Simulation summary

1. monoclinic NpCe<sub>2</sub>K<sub>2</sub>S<sub>6</sub> (space group C2/m, monoclinic): r2SCAN+rVV10 magnetisation 0.18 T
2. sulvanite (VCu<sub>3</sub>S<sub>4</sub>): r2SCAN shifted to the HSE06 gap direct absorption at 589 nm 0.00 per μm, efficiency of an ideal solar cell 0.5 μm thick by direct absorption 9.2 %
3. NbPd5Pt6 (space group Immm): r2SCAN computed band gap 0.00 eV
4. rhombohedral Rh<sub>3</sub>Ba<sub>8</sub>S (space group R-3m, rhombohedral): r2SCAN+rVV10 states at the Fermi level per eV per atom of its element (Ba 5d) 0.51, states at the Fermi level per eV per atom of its element (Rh 4d) 0.090, states at the Fermi level per eV per atom of its element (S 3p) 0.14
5. Sb2AsTe (space group R-3m): r2SCAN+rVV10 colour CIELAB (L*) 96, colour CIELAB (a*) 0.00, colour CIELAB (b*) 0.00, colour CIELAB (C*) 0.00
6. orthorhombic gold(I) sulfide (space group Cmcm, orthorhombic): r2SCAN + SOC r2SCAN gap with the coupling 0.41 eV
7. Ca3Pd2Au2 (space group C2/m): r2SCAN permittivity at 633 nm (ε1) -7.5, permittivity at 633 nm (ε2) 8.8
8. orthorhombic Ga<sub>5</sub>Sr<sub>3</sub> (space group Cmcm, orthorhombic): r2SCAN interband ε2 (3 eV) 15, interband ε2 (5 eV) 4.2
9. BaCuPo2O7 (space group Ama2): r2SCAN magnetic moment 0.00 μB per atom
10. orthorhombic LiNaCs<sub>2</sub>Se<sub>2</sub> (space group Ibam, orthorhombic): r2SCAN+rVV10 electron effective mass 0.70 electron masses
11. Hf<sub>2</sub>CS MAX phase: r2SCAN field gradient Vzz (Hf) 3.28 ×10²¹ V/m², field gradient's asymmetry (Hf) 0.00, quadrupole coupling size (Hf) 267 MHz, highest NQR line (Hf) 57.2 MHz, field gradient Vzz (C) 0.41 ×10²¹ V/m², field gradient's asymmetry (C) 0.00
12. orthorhombic Sc<sub>5</sub>SbSe<sub>4</sub> (space group Immm, orthorhombic): r2SCAN elastic constant (C44) 27.9 GPa, elastic constant (C55) 83.7 GPa, elastic constant (C66) 27.6 GPa